Simulation summary

We ran r2SCAN+rVV10 on FeMo2Te4 [P1] and found that its sizes of spin moments (with spin-orbit coupling, Fe) is 2.40 μB.